Relaxed structures from a DFT study of Nb on Hf's site near the interface of amorphous HfO2 on amorphous InGaZn4O7

They can include metastable forms and reference structures, such as a clean host or a free molecule. Learned potentials proposed many of the starting structures, and made any amorphous part.

A periodic cell (Ga11Hf39In11NbO157Zn44, net moment 1 μB), relaxed in r2SCAN:
263
Lattice="11 0 0 0 11 0 0 0 26.5684" pbc="T T T"
O 4.385 8.607 0.106
O 10.939 7.111 0.54
O 2.949 6.46 0.641
In 1.48 2.514 0.851
O 6.758 8.971 0.916
O 9.709 9.492 0.871
Zn 7.334 7.114 1.118
Zn 0.135 10.793 1.059
O 6.172 5.553 1.303
Zn 5.889 1.798 1.443
Zn 2.869 8.365 1.442
O 1.877 9.976 1.363
O 1.278 4.477 1.466
O 5.169 10.981 1.511
In 7.982 10.509 1.59
O 10.855 1.575 2.014
Zn 4.422 6.004 1.968
Zn 3.319 0.054 2.136
Zn 10.163 7.92 2.18
O 7.792 1.448 2.294
O 2.625 1.852 2.474
Zn 5.532 9.143 2.525
O 5.381 3.261 2.564
O 8.896 4.131 2.658
Zn 6.919 4.369 2.691
Ga 9.293 2.366 2.766
O 8.417 7.259 2.776
O 4.227 7.799 2.854
Zn 1.459 5.175 3.217
O 3.443 5.418 3.598
O 0.109 6.519 3.632
O 7.046 9.96 3.576
Zn 0.978 1.843 3.717
In 3.732 3.216 3.748
O 10.263 9.18 3.894
O 3.994 10.569 3.985
In 9.044 5.711 4.114
Zn 5.789 0.248 4.376
O 1.709 3.53 4.431
O 9.956 1.882 4.502
O 2.19 8.358 4.548
Zn 8.212 8.697 4.457
O 7.091 4.884 4.611
Ga 3.611 7.039 4.602
Zn 10.145 10.944 4.708
Ga 0.404 7.961 4.758
O 5.036 2.062 5.023
O 1.274 0.298 5.084
Ga 2.744 10.03 5.158
Zn 6.378 3.364 5.474
O 8.282 7.199 5.665
O 5.061 7.389 5.682
Zn 1.058 4.692 5.915
O 10.062 4.965 5.852
Zn 9.572 3.071 6.097
Zn 6.533 6.147 6.086
O 8.902 10.384 6.092
O 2.399 6.101 6.245
O 6.016 10.846 6.377
Ga 1.191 1.349 6.639
O 0.106 7.941 6.569
O 7.781 2.419 6.725
Zn 5.38 8.983 6.723
Zn 4.687 1.311 6.764
Ga 7.701 0.503 6.921
O 0.466 2.994 6.927
O 5.367 4.51 6.876
O 3.298 9.484 6.874
In 9.481 6.569 7.316
O 2.864 1.128 7.394
Zn 10.204 9.568 7.353
Zn 3.72 5.298 7.465
Zn 2.009 7.673 7.533
O 0.118 0.294 7.716
O 7.656 5.522 7.968
O 6.365 8.339 8.333
In 6.618 3.645 8.402
O 5.247 2.021 8.504
Ga 2.683 10.46 8.459
O 7.728 0.269 8.741
Zn 0.656 3.879 8.714
O 10.707 5.569 8.733
O 9.422 8.393 8.75
O 3.504 6.899 8.837
O 2.618 4.15 8.879
O 1.495 9.081 8.856
Zn 3.338 2.363 9.189
Ga 0.262 0.926 9.449
Zn 4.65 8.361 9.413
Zn 5.796 0.529 9.582
In 6.744 6.456 9.591
O 4.23 10.26 9.579
O 2.068 0.783 9.833
O 10.707 2.599 9.847
In 7.724 9.336 9.789
O 5.358 4.9 10.051
In 10.952 8.928 10.289
Zn 8.301 1.362 10.416
O 7.382 3.115 10.418
In 3.304 5.508 10.433
O 10.136 10.879 10.408
Ga 10.29 5.905 10.461
O 6.059 8.009 10.846
O 8.441 6.119 10.885
O 4.071 2.126 11.045
O 0.545 7.101 11.1
O 6.939 10.991 11.097
Zn 5.583 3.364 11.357
In 3.386 0.012 11.499
O 8.953 8.856 11.509
Zn 8.42 4.264 11.631
O 10.424 4.555 11.75
Zn 10.78 2.63 11.802
O 1.645 9.817 11.922
O 2.288 4.614 12.101
O 3.741 6.882 12.133
Zn 2.101 7.969 12.131
Zn 9.394 10.62 12.243
O 9.102 1.603 12.31
Zn 2.738 2.693 12.378
Zn 8.324 7.362 12.54
Ga 5.198 7.974 12.545
O 4.731 9.766 12.606
Zn 6.414 10.787 12.94
Zn 0.576 5.522 13.021
O 1.021 1.853 13.067
O 5.123 4.016 13.188
O 6.556 7.047 13.43
O 3.713 0.992 13.463
O 8.184 4.113 13.569
Zn 3.515 5.219 13.575
Zn 1.065 10.853 13.595
O 6.548 1.622 13.799
O 1.41 7.179 13.761
Ga 8.281 2.277 13.867
O 9.604 6.635 13.871
O 10.235 10.001 13.88
Zn 6.479 5.099 13.972
Zn 10.746 8.144 14.333
O 7.184 9.604 14.299
O 2.906 3.218 14.427
Zn 4.079 10.3 14.598
Hf 4.828 2.252 14.676
O 10.961 4.179 14.665
O 4.517 8.268 14.751
O 2.145 9.844 14.927
Nb 1.187 2.74 15.02
O 9.288 1.515 15.199
Hf 9.267 5.248 15.335
O 3.099 5.796 15.42
Hf 2.588 7.757 15.401
Hf 8.767 10.338 15.387
Hf 6.529 7.874 15.53
O 7.281 5.912 15.611
O 0.944 1.058 15.693
O 4.776 0.71 16.022
O 5.084 3.791 16.036
O 0.661 7.928 16.146
O 8.495 8.352 16.116
O 8.184 3.753 16.221
O 7.546 0.444 16.575
O 10.3 10.009 16.617
O 1.822 3.374 16.758
Hf 1.334 10.293 16.901
O 5.356 6.565 17
O 5.897 9.107 17.032
Hf 3.409 4.711 17.136
O 9.816 6.019 17.089
Hf 8.727 2.071 17.233
O 2.909 8.813 17.176
Hf 6.606 4.724 17.375
Hf 10.139 8.016 17.477
Hf 5.842 0.087 17.68
O 1.968 0.742 18.074
O 10.243 3.52 18.052
Hf 4.478 7.946 18.184
O 10.154 1.025 18.303
O 7.236 2.873 18.331
O 2.976 6.282 18.331
Hf 0.883 2.32 18.526
O 4.891 4.303 18.504
O 0.419 9.351 18.63
O 7.688 5.831 18.717
O 8.783 8.676 18.92
O 7.473 0.306 19.032
O 4.711 9.901 18.972
O 5.076 1.51 19.204
O 2.305 3.834 19.161
Hf 9.57 5.131 19.178
O 0.221 6.785 19.25
Hf 9.325 10.623 19.593
O 5.623 7.437 19.826
Hf 4.173 3.248 20.081
Hf 1.803 5.681 20.096
Hf 7.196 2.017 20.337
Hf 7.657 7.708 20.295
O 8.646 3.655 20.375
Hf 1.083 8.824 20.41
O 0.621 2.013 20.506
O 2.388 10.35 20.592
Hf 4.351 10.998 20.567
O 10.941 4.672 20.732
O 2.713 7.573 20.652
O 8.972 1.146 20.855
O 8.96 6.41 20.935
O 10.86 10.368 21.05
O 5.875 3.44 21.104
O 3.326 1.698 21.187
O 3.524 4.973 21.194
O 8.333 9.532 21.28
O 6.149 0.541 21.438
Hf 10.003 2.767 21.574
Hf 4.681 7.391 21.675
Hf 1.575 0.76 21.874
O 4.702 9.457 21.887
O 10.947 7.984 22.042
O 6.701 7.995 22.156
O 1.38 5.923 22.314
Hf 10.183 5.917 22.492
O 5.729 5.892 22.618
O 7.828 2.555 22.654
Hf 6.59 10.049 22.716
O 1.683 3.192 22.919
Hf 9.896 9.878 22.867
O 10.817 1.159 22.951
Hf 6.514 4.081 22.982
O 1.581 9.726 23.014
Hf 2.896 4.63 23.137
O 10.274 3.961 23.205
O 8.253 5.497 23.444
O 3.565 7.309 23.364
Hf 1.534 7.702 23.453
O 8.281 10.901 23.547
O 4.594 3.481 23.622
O 2.365 0.97 23.801
O 8.839 8.269 23.769
Hf 7.097 7.092 24.1
O 5.719 0.604 24.225
Hf 0.505 2.461 24.511
O 10.939 6.731 24.461
O 6.068 8.908 24.496
Hf 7.734 1.506 24.658
O 2.43 5.674 24.831
O 10.753 9.701 24.764
Hf 4.058 1.879 24.86
Zn 9.116 4.15 24.906
O 7.165 3.579 24.971
Hf 1.833 10.421 25.043
O 9.522 2.102 25.111
O 5.589 6.107 25.233
O 2.12 8.394 25.28
Hf 3.896 7.144 25.467
O 2.381 2.928 25.566
O 10.963 4.116 25.729
Hf 9.839 8.108 25.651
O 3.663 0.03 25.773
O 8.171 7.02 25.907
O 0.802 0.898 26.047
Hf 5.556 10.18 26.072
O 7.293 0.374 26.304
Zn 5.902 4.4 26.278
O 5.103 2.6 26.377
Hf 1.083 5.642 26.404

A periodic cell (Ga11Hf39In11NbO157Zn44, charge +1), relaxed in r2SCAN:
263
Lattice="11 0 0 0 11 0 0 0 26.5684" pbc="T T T"
O 4.38 8.606 0.122
O 2.944 6.464 0.648
O 10.941 7.112 0.551
In 1.483 2.507 0.851
O 6.762 8.968 0.915
O 9.71 9.492 0.881
Zn 7.332 7.109 1.117
Zn 0.148 10.783 1.058
O 6.169 5.548 1.317
Zn 5.892 1.794 1.439
Zn 2.855 8.362 1.436
O 1.286 4.47 1.474
O 1.859 9.961 1.47
O 5.165 10.977 1.529
In 7.982 10.511 1.584
O 10.86 1.571 2.024
Zn 4.415 6.007 1.963
Zn 3.32 0.05 2.158
Zn 10.165 7.923 2.181
O 7.795 1.441 2.312
O 2.627 1.853 2.482
Zn 5.534 9.143 2.511
O 5.396 3.245 2.59
O 8.899 4.123 2.674
Zn 6.925 4.366 2.695
Ga 9.298 2.358 2.77
O 8.421 7.252 2.786
O 4.234 7.8 2.862
Zn 1.465 5.17 3.222
O 3.445 5.422 3.613
O 7.047 9.952 3.581
Zn 0.982 1.838 3.72
In 3.732 3.213 3.745
O 0.112 6.506 3.653
O 10.259 9.17 3.913
O 3.994 10.57 4.011
In 9.048 5.703 4.121
Zn 5.792 0.237 4.379
O 1.716 3.523 4.447
Zn 8.206 8.672 4.437
O 9.958 1.875 4.512
O 7.094 4.878 4.625
Ga 3.632 7.056 4.583
O 2.193 8.347 4.581
Zn 10.138 10.937 4.71
Ga 0.404 7.952 4.771
O 5.03 2.056 5.035
O 1.273 0.295 5.096
Ga 2.74 10.028 5.171
Zn 6.367 3.36 5.469
O 8.275 7.194 5.674
O 5.05 7.381 5.709
Zn 1.048 4.682 5.926
O 10.051 4.955 5.865
Zn 9.564 3.062 6.099
Zn 6.529 6.142 6.089
O 8.906 10.405 6.112
O 2.369 6.084 6.289
O 6.016 10.842 6.386
Ga 1.186 1.342 6.647
O 0.091 7.936 6.579
O 7.771 2.422 6.738
Zn 5.375 8.983 6.738
Zn 4.679 1.296 6.767
Ga 7.694 0.506 6.937
O 0.456 2.982 6.937
O 5.36 4.506 6.881
O 3.302 9.493 6.888
In 9.472 6.565 7.322
O 2.859 1.134 7.409
Zn 10.192 9.563 7.361
Zn 3.717 5.297 7.469
Zn 1.995 7.653 7.549
O 0.135 0.274 7.73
O 7.641 5.521 7.982
O 6.36 8.34 8.349
In 6.601 3.648 8.408
O 5.248 2.016 8.501
Ga 2.673 10.454 8.466
Zn 0.653 3.874 8.722
O 10.693 5.558 8.734
O 7.722 0.267 8.753
O 9.411 8.386 8.757
O 2.615 4.143 8.89
O 3.515 6.891 8.853
O 1.497 9.063 8.865
Zn 3.333 2.355 9.19
Zn 4.644 8.36 9.439
Ga 0.257 0.917 9.459
Zn 5.781 0.536 9.602
In 6.738 6.459 9.605
O 4.223 10.257 9.584
O 2.062 0.773 9.843
O 10.703 2.59 9.845
In 7.718 9.337 9.803
O 5.361 4.89 10.044
In 10.95 8.924 10.297
Zn 8.291 1.35 10.43
O 7.378 3.108 10.408
In 3.307 5.499 10.44
O 10.127 10.868 10.409
Ga 10.283 5.901 10.462
O 8.435 6.111 10.883
O 6.055 8 10.862
O 4.08 2.111 11.034
O 0.539 7.095 11.09
O 6.925 10.982 11.101
Zn 5.584 3.354 11.362
O 8.948 8.85 11.51
In 3.371 10.998 11.507
Zn 8.417 4.255 11.63
O 10.421 4.545 11.74
Zn 10.774 2.622 11.805
O 1.629 9.801 11.915
O 2.292 4.597 12.087
O 3.734 6.877 12.117
Zn 2.091 7.957 12.14
O 9.094 1.591 12.307
Zn 9.4 10.61 12.255
Zn 2.742 2.675 12.374
Zn 8.32 7.359 12.549
Ga 5.185 7.963 12.577
O 4.725 9.759 12.598
Zn 6.408 10.776 12.95
O 1.022 1.838 13.045
Zn 0.558 5.503 13.032
O 5.115 4.008 13.177
O 6.56 7.028 13.427
O 3.705 0.983 13.45
O 8.172 4.095 13.555
Zn 3.499 5.198 13.579
Zn 1.059 10.845 13.609
O 6.541 1.614 13.791
O 1.408 7.15 13.757
Ga 8.276 2.263 13.874
O 9.607 6.615 13.86
O 10.235 9.979 13.883
Zn 6.47 5.083 13.977
Zn 10.745 8.122 14.343
O 7.192 9.589 14.292
O 2.899 3.204 14.417
O 10.953 4.157 14.645
Zn 4.075 10.286 14.597
Hf 4.822 2.24 14.677
O 4.522 8.241 14.714
O 2.149 9.814 14.911
Nb 1.183 2.722 15.017
O 9.292 1.495 15.195
Hf 9.262 5.229 15.33
O 3.096 5.774 15.418
Hf 2.591 7.736 15.399
Hf 8.771 10.315 15.398
Hf 6.533 7.857 15.534
O 7.279 5.894 15.606
O 0.957 1.025 15.658
O 4.768 0.693 16.01
O 5.075 3.777 16.029
O 0.665 7.904 16.142
O 8.496 8.334 16.118
O 8.176 3.73 16.204
O 7.543 0.429 16.573
O 10.307 9.986 16.627
O 1.809 3.354 16.748
Hf 1.341 10.272 16.899
O 5.356 6.561 16.993
O 5.89 9.099 17.024
Hf 3.396 4.698 17.143
O 9.809 5.999 17.074
Hf 8.722 2.058 17.231
O 2.924 8.803 17.157
Hf 6.603 4.712 17.371
Hf 10.153 7.988 17.49
Hf 5.835 0.078 17.677
O 10.234 3.505 18.048
O 1.953 0.734 18.063
Hf 4.48 7.936 18.184
O 10.146 1.009 18.305
O 7.233 2.865 18.325
O 2.971 6.278 18.327
Hf 0.871 2.309 18.531
O 4.886 4.297 18.497
O 0.461 9.308 18.626
O 7.685 5.818 18.706
O 8.794 8.666 18.926
O 7.46 0.297 19.033
O 4.707 9.896 18.971
O 2.297 3.834 19.148
O 5.074 1.507 19.201
Hf 9.563 5.119 19.175
O 0.192 6.738 19.221
Hf 9.307 10.618 19.599
O 5.622 7.429 19.83
Hf 4.167 3.249 20.081
Hf 1.788 5.677 20.094
Hf 7.186 2.014 20.333
Hf 7.654 7.707 20.299
O 8.635 3.646 20.377
Hf 1.094 8.844 20.43
O 0.607 2.015 20.51
Hf 4.352 0.001 20.565
O 2.386 10.367 20.594
O 10.927 4.666 20.745
O 2.702 7.566 20.653
O 8.956 1.14 20.861
O 8.946 6.4 20.937
O 10.848 10.371 21.046
O 5.869 3.438 21.105
O 3.322 1.706 21.179
O 3.509 4.962 21.195
O 8.322 9.528 21.283
O 6.142 0.543 21.447
Hf 9.984 2.763 21.584
Hf 4.676 7.388 21.679
Hf 1.571 0.776 21.874
O 4.697 9.454 21.883
O 10.938 7.975 22.043
O 6.694 7.99 22.163
O 1.372 5.916 22.32
Hf 10.174 5.911 22.49
O 5.717 5.888 22.629
O 7.826 2.554 22.664
Hf 6.579 10.044 22.721
O 1.671 3.179 22.919
Hf 9.889 9.876 22.868
O 10.813 1.152 22.963
Hf 6.504 4.077 22.985
O 1.566 9.719 22.996
Hf 2.883 4.62 23.139
O 10.266 3.955 23.218
O 8.244 5.493 23.449
O 3.557 7.312 23.365
Hf 1.523 7.694 23.457
O 4.584 3.476 23.627
O 8.272 10.895 23.555
O 2.389 0.961 23.787
O 8.832 8.267 23.777
Hf 7.092 7.088 24.105
O 5.707 0.601 24.239
Hf 0.487 2.468 24.518
O 10.936 6.726 24.472
O 6.05 8.903 24.503
Hf 7.729 1.506 24.659
O 2.427 5.676 24.836
O 10.752 9.696 24.763
Hf 4.053 1.877 24.868
Zn 9.101 4.154 24.914
O 7.152 3.575 24.977
Hf 1.826 10.424 25.012
O 9.513 2.099 25.127
O 5.585 6.11 25.247
O 2.121 8.406 25.279
Hf 3.892 7.15 25.465
O 2.366 2.927 25.561
O 10.95 4.117 25.744
Hf 9.837 8.103 25.652
O 3.646 0.027 25.791
O 8.172 7.011 25.914
O 0.806 0.887 26.052
Hf 5.544 10.18 26.075
O 7.273 0.387 26.317
Zn 5.891 4.401 26.279
O 5.082 2.608 26.396
Hf 1.079 5.638 26.408

A periodic cell (Ga11Hf39In11NbO157Zn44, charge +1), relaxed in r2SCAN:
263
Lattice="11 0 0 0 11 0 0 0 26.5684" pbc="T T T"
O 4.379 8.605 0.104
O 10.935 7.123 0.527
O 2.945 6.462 0.629
In 1.497 2.506 0.859
O 6.754 8.977 0.914
O 9.708 9.506 0.85
Zn 7.336 7.122 1.115
Zn 0.146 10.794 1.06
O 6.167 5.566 1.312
Zn 2.862 8.367 1.434
O 1.868 9.973 1.422
Zn 5.884 1.801 1.458
O 1.266 4.476 1.456
O 5.161 10.982 1.527
In 7.979 10.518 1.579
O 10.865 1.578 2.015
Zn 4.415 6.022 1.969
Zn 3.316 0.048 2.173
Zn 10.164 7.93 2.17
O 7.8 1.455 2.282
O 2.626 1.853 2.492
Zn 5.536 9.142 2.525
O 5.386 3.264 2.585
O 8.897 4.138 2.658
Zn 6.922 4.379 2.695
Ga 9.299 2.373 2.758
O 8.42 7.267 2.77
O 4.22 7.812 2.86
Zn 1.46 5.187 3.202
O 3.44 5.433 3.602
O 0.112 6.531 3.631
O 7.043 9.968 3.576
Zn 0.974 1.846 3.739
In 3.729 3.225 3.755
O 10.256 9.191 3.889
O 3.976 10.583 4.024
In 9.043 5.721 4.111
Zn 5.781 0.232 4.399
O 1.707 3.546 4.418
O 9.953 1.888 4.497
Zn 8.211 8.71 4.457
O 7.096 4.881 4.619
Ga 3.609 7.054 4.609
O 2.187 8.368 4.574
Zn 10.13 10.95 4.713
Ga 0.397 7.975 4.759
O 5.021 2.057 5.033
O 1.246 0.294 5.124
Ga 2.731 10.039 5.198
Zn 6.373 3.354 5.458
O 8.281 7.211 5.655
O 5.058 7.387 5.697
O 10.05 4.972 5.847
Zn 1.046 4.701 5.899
Zn 9.556 3.078 6.096
Zn 6.534 6.145 6.094
O 8.894 10.397 6.1
O 2.381 6.108 6.255
O 6.013 10.84 6.394
O 0.086 7.96 6.567
Ga 1.144 1.332 6.691
O 7.765 2.415 6.718
Zn 4.653 1.289 6.763
Zn 5.378 8.975 6.754
O 0.456 3.002 6.9
O 5.341 4.504 6.853
O 3.308 9.48 6.901
Ga 7.694 0.502 6.955
In 9.467 6.586 7.31
O 2.829 1.106 7.404
Zn 10.191 9.583 7.374
Zn 3.711 5.312 7.466
Zn 1.986 7.678 7.55
O 0.045 0.324 7.783
O 7.626 5.541 7.933
In 6.553 3.648 8.383
O 6.367 8.332 8.362
O 5.201 1.996 8.491
Ga 2.702 10.454 8.495
Zn 0.699 3.931 8.666
O 10.735 5.619 8.699
O 7.741 0.266 8.773
O 3.492 6.922 8.843
O 9.41 8.419 8.772
O 1.46 9.109 8.843
O 2.657 4.159 8.865
Zn 3.32 2.354 9.219
Ga 0.277 0.926 9.521
Zn 4.664 8.351 9.453
Zn 5.812 0.571 9.626
In 6.764 6.446 9.602
O 4.255 10.249 9.603
O 10.874 2.645 9.825
In 7.707 9.343 9.843
O 2.092 0.758 9.861
O 5.344 4.931 10.047
O 7.266 3.102 10.299
In 10.943 8.959 10.309
In 3.32 5.522 10.432
Ga 10.321 5.948 10.435
Zn 8.279 1.368 10.492
O 10.162 10.927 10.572
O 8.459 6.06 10.847
O 6.095 7.997 10.881
O 4.08 2.109 11.067
O 0.583 7.147 11.078
O 6.942 10.994 11.139
Zn 5.588 3.368 11.379
In 3.444 0.01 11.537
O 8.954 8.784 11.52
Zn 8.498 4.151 11.567
O 10.523 4.637 11.701
Zn 10.925 2.728 11.767
O 1.704 9.82 11.926
O 9.066 2.256 12.053
O 2.326 4.597 12.068
O 3.771 6.909 12.116
Zn 2.13 7.982 12.139
Zn 2.769 2.683 12.425
Zn 9.418 10.502 12.353
Zn 8.336 7.242 12.525
Ga 5.231 7.998 12.586
O 4.794 9.794 12.657
Zn 0.663 5.518 12.977
O 0.989 1.802 13.115
Zn 6.529 10.869 13.062
O 4.989 4.042 13.177
O 3.638 0.971 13.52
O 8.078 4.217 13.511
O 6.545 6.976 13.472
Zn 3.47 5.29 13.574
Zn 1.06 10.747 13.593
O 6.405 1.816 13.679
O 8.61 0.46 13.785
Ga 8.236 2.286 13.778
O 1.503 7.14 13.77
Zn 6.39 5.049 13.943
O 9.597 6.492 13.867
O 10.38 9.699 13.933
O 2.852 3.199 14.448
Zn 10.783 7.91 14.387
O 7.001 9.428 14.389
O 0.11 4.264 14.56
Zn 4.081 10.274 14.604
Hf 4.766 2.297 14.693
O 4.458 8.234 14.775
Nb 1.11 2.718 14.99
O 2.113 9.879 15.034
Hf 9.233 5.024 15.197
Hf 8.741 10.085 15.284
O 3.083 5.781 15.447
O 8.974 2.885 15.51
Hf 2.575 7.738 15.476
Hf 6.507 7.766 15.53
O 7.243 5.585 15.693
O 0.545 1.131 15.776
O 4.871 0.714 16.014
O 4.999 3.786 16.122
O 8.466 8.11 16.067
O 0.639 7.802 16.213
O 7.748 0.48 16.395
O 10.192 9.871 16.673
O 1.795 3.323 16.75
Hf 1.205 10.278 16.922
O 9.668 5.812 17.019
O 5.331 6.668 17.001
O 5.959 9.136 17.011
Hf 3.33 4.668 17.125
O 2.865 8.84 17.242
Hf 8.829 2.002 17.348
Hf 6.475 4.936 17.523
Hf 10.083 7.851 17.482
Hf 5.981 0.109 17.568
O 2.032 0.701 17.994
O 7.448 3.233 18.023
O 10.27 3.429 18.083
Hf 4.476 8.069 18.183
O 10.3 0.918 18.323
O 2.915 6.286 18.295
Hf 0.958 2.279 18.475
O 4.84 4.427 18.565
O 0.388 9.256 18.689
O 7.659 0.62 18.849
O 7.667 5.999 18.801
O 8.728 8.705 18.883
O 4.813 10.017 18.91
O 2.325 3.824 19.131
Hf 9.537 5.071 19.142
O 0.097 6.608 19.09
O 5.236 1.614 19.223
Hf 9.388 10.587 19.593
O 5.588 7.488 19.817
Hf 1.783 5.687 20.016
Hf 4.199 3.295 20.108
Hf 7.658 7.684 20.27
Hf 7.22 2.039 20.449
O 8.647 3.616 20.377
Hf 4.424 0.056 20.532
O 0.705 2.014 20.485
Hf 1.163 8.921 20.463
O 2.706 7.575 20.609
O 2.452 10.428 20.556
O 10.94 4.646 20.702
O 9.014 1.136 20.876
O 8.974 6.401 20.941
O 5.907 3.53 21.096
O 10.896 10.426 21.05
O 3.4 1.731 21.195
O 3.481 4.98 21.186
O 8.359 9.543 21.257
O 6.226 0.517 21.415
Hf 10.099 2.758 21.528
Hf 4.67 7.416 21.67
O 4.721 9.495 21.845
Hf 1.633 0.803 21.889
O 10.958 8.02 22.017
O 6.703 7.999 22.143
O 1.352 5.936 22.3
Hf 10.183 5.907 22.474
O 7.709 2.522 22.648
O 5.698 5.917 22.607
Hf 6.603 10.022 22.73
Hf 9.89 9.912 22.843
O 10.846 1.168 22.945
O 1.65 3.175 22.895
Hf 6.485 4.117 23.015
O 1.64 9.735 22.962
Hf 2.85 4.634 23.119
O 10.238 3.95 23.172
O 3.544 7.341 23.349
O 8.229 5.501 23.449
Hf 1.509 7.712 23.453
O 8.275 10.917 23.543
O 4.562 3.502 23.622
O 2.409 0.983 23.8
O 8.812 8.311 23.767
Hf 7.095 7.105 24.101
O 5.698 0.611 24.223
O 10.91 6.742 24.444
Hf 0.478 2.467 24.523
O 6.042 8.912 24.491
Hf 7.706 1.516 24.651
O 10.784 9.691 24.713
O 2.406 5.696 24.81
Hf 4.06 1.896 24.873
Zn 9.099 4.165 24.897
O 7.157 3.587 24.983
Hf 1.846 10.432 25.015
O 9.505 2.104 25.094
O 5.583 6.106 25.223
O 2.118 8.413 25.276
Hf 3.887 7.152 25.451
O 2.36 2.944 25.563
Hf 9.833 8.127 25.637
O 10.938 4.138 25.704
O 3.651 0.047 25.798
O 8.168 7.036 25.902
O 0.802 0.893 26.035
Hf 5.54 10.187 26.081
O 7.273 0.379 26.299
Zn 5.897 4.413 26.293
O 5.097 2.616 26.396
Hf 1.072 5.645 26.399
